At the DFT (r2SCAN) level, MgAl2Se4 (Ama2, No. 40) shows a formation energy of -1.13 eV per atom.
According to RPA@r2SCAN, Sr2LiAuO4 (P4/mmm, No. 123) has a formation energy of -2.08 eV per atom.
At the DFT-LDA level, Ag3Cu3Sn2 (R3m, No. 160) (remark: doubtful: it includes the strain energy of another functional's geometry) shows a formation energy of 0.08 eV per atom.
According to DFT (r2SCAN), CoRuFe16 (C2/m) (remark: doubtful: it includes the strain energy of another functional's geometry) has a formation energy of 0.71 eV per atom.
At the DFT-LDA level, Pb4SSe3 (Cmmm, No. 65) (remark: doubtful: it includes the strain energy of another functional's geometry) shows a formation energy of -0.53 eV per atom.
According to MACE-MPA-0 (machine-learned potential), Mo3NbSe8 (P-6m2, No. 187) (remark: doubtful: it includes the strain energy of another functional's geometry) has a formation energy of -0.70 eV per atom.
At the vdW-DF-cx level, ZnCrSi4O10 (P4/ncc) (remark: doubtful: it includes the strain energy of another functional's geometry) shows a formation energy of -2.39 eV per atom.
According to DFT (PBEsol), Sr4MgZn3 (I41/amd) has a formation energy of -0.10 eV per atom.